First-principles data

oxygen vacancy (V_O) in amorphous InGaZnO4 quenched at 3 K/ps, EF at CBM, ½O2 as reference state, 168-atom structure no. 4
functional: DD-PBE0
remark: a learned potential made the glass; not checked against measurements
site-minimum formation energy, charge +2: 2.61 eV
site-minimum formation energy, charge 0: 2.82 eV